aluminum arsenide (AlAs), aluminum vacancy (V_Al), net spin 2 μB at charge -1 and 1 μB at charge -2 by r2SCAN (remark: the spin is unsure; such values missed their lab check) -> PL FWHM (0 K, electron capture, initial charge -1) 0.12 eV, free-to-bound emission linewidth at 0 K (hole capture in charge state -2) 0.11 eV
HZO (HfZrO4) in Pc, monoclinic, carbon-hydrogen pair (C_O–H_i), on the O site with 2 Hf + 1 Zr neighbours at a mean 2.11 Å, net spin 1 μB at charge 0 and 0 μB at charge -1, in a metastable form at charge -1 by r2SCAN (remark: one charge is never the lowest (negative U); such values missed their lab check) -> PL FWHM (0 K, electron capture, initial charge 0) 0.50 eV
gallium arsenide (GaAs), selenium-vacancy pair (Se_As–V_As), net spin 1 μB at charge -1 and 0 μB at charge -2, in a metastable form at charge -1 by DD-r²SCAN (remark: one charge is never the lowest (negative U); the same atoms are lower as another defect; it has rearranged away from the named sites; such values missed their lab check) -> PL FWHM (0 K, electron capture, initial charge -1) 0.14 eV, free-to-bound emission linewidth at 0 K (hole capture in charge state -2) 0.09 eV
β-silicon nitride, technetium incorporated on the silicon sublattice (Tc_Si), net spin 1 μB at charge 0 and 0 μB at charge -1 by r2SCAN (remark: such values missed their lab check) -> PL FWHM (0 K, electron capture, initial charge 0) 0.50 eV, free-to-bound emission linewidth at 0 K (hole capture in charge state -1) 0.50 eV
zinc-blende SiGe, carbon-hydrogen pair (C_Si–H_i), an ordered alloy, net spin 1 μB at charge 0 and 0 μB at charge -1, in a metastable form at charge -1 by HSE06 (remark: the same atoms are lower as another defect; such values missed their lab check) -> free-to-bound emission linewidth at 0 K (hole capture in charge state -1) 0.15 eV
silicon (Si), antimony-silicon pair (Sb_Si–Si_i), net spin 1 μB at charge 0 and 0 μB at charge -1 by r2SCAN (remark: it has rearranged away from the named sites; such values missed their lab check) -> PL FWHM (0 K, electron capture, initial charge 0) 0.06 eV, free-to-bound emission linewidth at 0 K (hole capture in charge state -1) 0.06 eV
alpha-quartz GeO2 in P3121, P on Ge's site, net spin 1 μB at charge 0 and 0 μB at charge -1 by r2SCAN (remark: one charge is never the lowest (negative U); such values missed their lab check) -> free-to-bound emission linewidth at 0 K (hole capture in charge state -1) 0.50 eV
c-indium(III) oxide, rhodium incorporated on the indium sublattice (Rh_In), on the In site with 6 O neighbours at a mean 2.18 Å, net spin 1 μB at charge +1 and 0 μB at charge 0 by DD-r²SCAN (remark: the host also self-traps holes; such values missed their lab check) -> free-to-bound emission linewidth at 0 K (hole capture in charge state 0) 0.44 eV
gallium nitride (GaN), arsenic-vacancy pair (As_N–V_N), net spin 1 μB at charge +2 and 0 μB at charge +1 by DD-r²SCAN (remark: one charge is never the lowest (negative U); such values missed their lab check) -> PL FWHM (0 K, electron capture, initial charge +2) 0.41 eV
cubic diamond (carbon), sodium on a lattice site (Na_C), net spin 1 μB at charge -2 and 0 μB at charge -3 by HISS (remark: an unsure charge correction; such values missed their lab check) -> PL FWHM (0 K, electron capture, initial charge -2) 0.18 eV, free-to-bound emission linewidth at 0 K (hole capture in charge state -3) 0.19 eV
tetragonal hafnium silicate (HfSiO4) in I41/amd, tetragonal, nickel incorporated on the hafnium sublattice (Ni_Hf), net spin 3 μB at charge -1 and 2 μB at charge -2 by HISS (remark: such values missed their lab check) -> PL FWHM (0 K, electron capture, initial charge -1) 0.58 eV, free-to-bound emission linewidth at 0 K (hole capture in charge state -2) 0.56 eV
4H-silicon carbide, scandium-vacancy pair (Sc_Si–V_Si), on the hexagonal site of Si and the quasi-cubic site of Si, net spin 3 μB at charge -2 and 2 μB at charge -3 by HSE06 (remark: the same atoms are lower as another defect; the spin is unsure; the pair isn't bound at some charges; such values missed their lab check) -> free-to-bound emission linewidth at 0 K (hole capture in charge state -3) 0.31 eV
Si2N2O in Cmc21, Fe on Si's site, net spin 5 μB at charge -1 and 4 μB at charge -2 by HSE06 (remark: such values missed their lab check) -> PL FWHM (0 K, electron capture, initial charge -1) 0.55 eV, free-to-bound emission linewidth at 0 K (hole capture in charge state -2) 0.56 eV
monoclinic zirconium dioxide in P21/c, monoclinic, carbon incorporated on the oxygen sublattice (C_O), on the O site with 4 Zr neighbours at a mean 2.21 Å, net spin 1 μB at charge +1 and 0 μB at charge 0, in a metastable form at charge +1 by r2SCAN (remark: one charge is never the lowest (negative U); the host also self-traps holes; such values missed their lab check) -> free-to-bound emission linewidth at 0 K (hole capture in charge state 0) 0.52 eV
α-aluminum oxide in R-3c, rhombohedral, molybdenum incorporated on the aluminum sublattice (Mo_Al), net spin 0 μB at charge -3 and 1 μB at charge -4, in a metastable form at charge -3 by r2SCAN (remark: a lower electronic state was found; an unsure charge correction; such values missed their lab check) -> free-to-bound emission linewidth at 0 K (hole capture in charge state -4) 0.68 eV
low quartz (silica), carbon-fluorine pair (C_Si–F_O), net spin 0 μB at charge +1 and 1 μB at charge 0, in a metastable form at charge 0 by r2SCAN (remark: such values missed their lab check) -> free-to-bound emission linewidth at 0 K (hole capture in charge state 0) 0.88 eV
rutile SnO2 in P42/mnm, Os on Sn's site, net spin 2 μB at charge +2 and 3 μB at charge +1, in a metastable form at charge +2 by DD-r²SCAN (remark: such values missed their lab check) -> PL FWHM (0 K, electron capture, initial charge +2) 0.54 eV
zinc oxide (ZnO), silver-vacancy pair (Ag_Zn–V_Zn), net spin 1 μB at charge -2 and 0 μB at charge -3 by r2SCAN (remark: the pair isn't bound at some charges; one charge would lose its carrier to a band; such values missed their lab check) -> free-to-bound emission linewidth at 0 K (hole capture in charge state -3) 0.31 eV
monoclinic hafnia in P21/c, monoclinic, titanium-nitrogen pair (Ti_Hf–N_i), net spin 0 μB at charge +1 and 1 μB at charge 0, in a metastable form at charge +1 by HISS (remark: a lower electronic state was found; one charge is never the lowest (negative U); such values missed their lab check) -> PL FWHM (0 K, electron capture, initial charge +1) 0.59 eV
cadmium telluride (CdTe), osmium incorporated on the cadmium sublattice (Os_Cd), net spin 1 μB at charge +1 and 2 μB at charge 0 by HISS (remark: the spin is unsure; such values missed their lab check) -> PL FWHM (0 K, electron capture, initial charge +1) 0.12 eV, free-to-bound emission linewidth at 0 K (hole capture in charge state 0) 0.12 eV
ceria (cerium dioxide) in Fm-3m, cubic, oxygen vacancy (V_O), net spin 0 μB at charge +2 and 1 μB at charge +1 by HISS (remark: such values missed their lab check) -> free-to-bound emission linewidth at 0 K (hole capture in charge state +1) 0.55 eV
MgO in Fm-3m, Co on Mg's site, net spin 3 μB at charge 0 and 2 μB at charge -1 by DD-r²SCAN (remark: such values missed their lab check) -> free-to-bound emission linewidth at 0 K (hole capture in charge state -1) 0.75 eV
InGaZnO4 in P2/m, Al on Zn's site next to a vacancy of In, with its cations ordered, on the In site with 6 O neighbours at a mean 2.19 Å, net spin 2 μB at charge 0 and 1 μB at charge -1 by DD-r²SCAN (remark: one charge is never the lowest (negative U); the same atoms are lower as another defect; the spin is unsure; such values missed their lab check) -> PL FWHM (0 K, electron capture, initial charge 0) 0.52 eV
c-boron nitride, nitrogen vacancy (V_N), net spin 0 μB at charge +1 and 1 μB at charge 0 by HISS (remark: such values missed their lab check) -> PL FWHM (0 K, electron capture, initial charge +1) 0.46 eV, free-to-bound emission linewidth at 0 K (hole capture in charge state 0) 0.80 eV
gallium phosphide (GaP), osmium incorporated on the gallium sublattice (Os_Ga), net spin 2 μB at charge -1 and 3 μB at charge -2 by HISS (remark: the spin is unsure; such values missed their lab check) -> PL FWHM (0 K, electron capture, initial charge -1) 0.14 eV, free-to-bound emission linewidth at 0 K (hole capture in charge state -2) 0.15 eV
zinc-blende ZnS in F-43m, P on S's site, net spin 1 μB at charge 0 and 0 μB at charge -1 by HISS (remark: such values missed their lab check) -> PL FWHM (0 K, electron capture, initial charge 0) 0.33 eV
germanium (Ge), vacancy-oxygen pair (V_Ge–O_i), net spin 1 μB at charge -1 and 0 μB at charge -2 by HSE06 (remark: such values missed their lab check) -> free-to-bound emission linewidth at 0 K (hole capture in charge state -2) 0.09 eV
A-type lanthana, chromium incorporated on the lanthanum sublattice (Cr_La), net spin 2 μB at charge +1 and 3 μB at charge 0 by DD-r²SCAN (remark: such values missed their lab check) -> PL FWHM (0 K, electron capture, initial charge +1) 0.63 eV
cubic yttria, antimony incorporated on the yttrium sublattice (Sb_Y), on the Y site with 6 O neighbours at a mean 2.28 Å, net spin 1 μB at charge -3 and 0 μB at charge -4 by HSE06 (remark: it has rearranged away from the named sites; one charge is never the lowest (negative U); the same atoms are lower as another defect; the host also self-traps holes; such values missed their lab check) -> free-to-bound emission linewidth at 0 K (hole capture in charge state -4) 0.46 eV
indium phosphide (InP), tantalum incorporated on the indium sublattice (Ta_In), net spin 1 μB at charge +1 and 2 μB at charge 0 by r2SCAN (remark: such values missed their lab check) -> PL FWHM (0 K, electron capture, initial charge +1) 0.12 eV, free-to-bound emission linewidth at 0 K (hole capture in charge state 0) 0.12 eV
β-gallium(III) oxide in C2/m, monoclinic, hafnium-vacancy pair (Hf_Ga–V_O), on the Ga site with 6 O neighbours at a mean 2.00 Å and the O site with 4 Ga neighbours at a mean 2.01 Å, net spin 1 μB at charge +2 and 0 μB at charge +1, in a metastable form at charge +2 and +1 by HISS (remark: one charge is never the lowest (negative U); the pair isn't bound at some charges; the host also self-traps holes; such values missed their lab check) -> free-to-bound emission linewidth at 0 K (hole capture in charge state +1) 0.52 eV
zinc-blende GaSb in F-43m, O on Sb's site, net spin 0 μB at charge +1 and 1 μB at charge 0 by DD-r²SCAN (remark: one charge is never the lowest (negative U); such values missed their lab check) -> PL FWHM (0 K, electron capture, initial charge +1) 0.05 eV